Calculated properties

| Formula | Space group | Case | Method | Remark | Result |
|---|---|---|---|---|---|
| ZnInGaO₄ (indium gallium zinc oxide) | R3m, No. 160 | magnesium substitutional on indium, ordered model, charge -1, no free-carrier scattering, averaged over directions | HSE06 (partly with r2SCAN force constants) + T-matrix and Boltzmann transport | the same calculation in r2SCAN missed its lab check on dopants that give free carriers; the defect's scattering is probably a little low; the real, disordered material conducts heat much less well | threshold defect concentration (lowering the lattice thermal conductivity at 300 K by 10%) 1.3e+20 cm⁻³ |
| gaseous phosphorus pentafluoride (PF5) | - | F atom (bonded to P; F-P 1.54 Å; one of 3 alike), isolated molecule | r2SCAN on r2SCAN+rVV10 geometries | - | Bader charge of F (ground state) -0.78 e; Bader charge of F (with the core hole, counting its charge) 0.02 e |
| methylated amorphous SiO2 (a model of SiOCH), with 2.8 Si-CH3 and 1.4 OH per nm², carrying the product of O-H* + Ru(dmbd)(CO)3 → O-Ru(CO)3(dmbd·H)* | - | reaction Ru(CO)3(dmbd·H)* + H2 → RuH(CO)3(dmbd·H)* + H* (with that H on an atom that held the fragment), 1.45 nm² cell | optB88-vdW//r2SCAN+rVV10 | not checked against measurements; one patch of a glass that a learned potential made; the slab may have a lower form | activation barrier (from the adsorbed state) 1.28 eV; transition-state energy (relative to the separated reactants) 1.17 eV; reaction energy (from the separated reactants to the adsorbed products) 0.47 eV |
| bare alpha-Al₂O₃ (0001) | - | O atom (bonded to H and C) of intact adsorbed HCOOH, coverage 0.73 per nm² | r2SCAN ΔSCF on r2SCAN+rVV10 geometries | at best metastable, as a reacted form is lower | initial-state part of the O 1s shift (relative to the substrate's own line) 4.68 eV |
| HfO₂ (polar orthorhombic Pca2₁) doped with Mg on 3.12% of the cation sublattice and charge-balanced by vacancies on 1.56% of O sites | - | (001) film at -3% biaxial strain, one quasi-random Hf31MgO63 cell, uniform polarization reversal with the polar and spacer layers swapping roles | HSE06 on r2SCAN+rVV10 geometries | not checked against measurements | switching barrier 80.3 meV per formula unit |
| O vacancy occupied by two H in amorphous In-Ga-Zn oxide with In:Ga:Zn = 10:1:1 | - | mean over sites | HSE06 (relaxed in HSE06) + transition-state theory with r2SCAN prefactors | a learned potential made the glass; not checked against measurements; a larger cell would probably lower r2SCAN's barrier at most sites | log10 of the lowest-barrier hop's rate per second (charge 0, from two H on metals to H2, at 100 °C) -3.8; log10 of the lowest-barrier hop's rate per second (charge 0, from two H on metals to H2, at 250 °C) 1.1; log10 of the lowest-barrier hop's rate per second (charge 0, from two H on metals to H2, at 400 °C) 3.9 |
| Al (aluminum) | Fm3̄m, No. 225 | B-steps, running along a close-packed direction with triangular microfacets, on the (111) surface, unreconstructed, one layer high, from the vicinal (221) surface with terraces 8.2 Å wide | r2SCAN+rVV10 on rescaled PBEsol geometries | rough, as it depends on the slab's thickness; such dipoles came out smaller than the few measured ones | step dipole moment per period (positive if it lowers the work function) -0.005 D |
| interstitial O in amorphous In-Ga-Zn oxide (In:Ga:Zn = 2:3:1) | - | at a site where it rests at charge 0 as a peroxide ion, with O bonded to Ga at 1.89 Å, In at 2.37 Å, and O bonded to Ga at 1.94 Å, In at 2.20 Å, Fermi level at the conduction band minimum, against ½O2 | DD-PBE0 | a learned potential made the glass; not checked against measurements, and a related check on crystals missed; one site in one model | formation energy (charge 0) 1.02 eV; formation energy (charge -2) -1.54 eV |
| C54-TiSi₂(111), Si-terminated: cyclo[CH(SiCl₂)CHCHCHCH]* → cyclo[CH(SiCl)CHCHCHCH]* + Cl* | - | - | r2SCAN+rVV10//rev-vdW-DF2 | not checked against measurements | reaction energy (each species adsorbed separately) 0.11 eV |
| IrO₂ (iridium oxide) | P4₂/mnm, No. 136 | rutile-type structure, in tension along [100], other stresses relaxed | r²SCAN | run without spin, though a magnetic state lies lower at the highest stress | transverse strain (along [010], at 1% tensile strain) -0.8 %; transverse strain (along [010], at 2.5% tensile strain) -2.0 %; transverse strain (along [010], at 5% tensile strain) -4.0 %; transverse strain (along [010], at 7.5% tensile strain) -6.0 %; transverse strain (along [010], at 10% tensile strain) -8.0 %; transverse strain (along [010], at 12.5% tensile strain) -9.8 % |
| the gas-phase dissociation SiBrI → SiI + Br | - | - | ωB97M-V//ωB97X-D3(BJ) | not checked against measurements | bond dissociation energy at 0 K 3.62 eV |
| gas-phase electron-impact dissociative ionization e + HfOF → HfO⁺ + F + 2e | - | - | B2GP-PLYP-D3(BJ)//ωB97X-D3(BJ) | not checked against measurements | thermochemical threshold energy at 0 K 13.56 eV |